Pt2PdSi (Cmcm)
functional: r²SCAN
calculated E$_g$: 0.00 eV

RbPt$_3$Al$_4$ (P4/mmm)
functional: r²SCAN
net magnetic moment μ: 0.00 μ_B/atom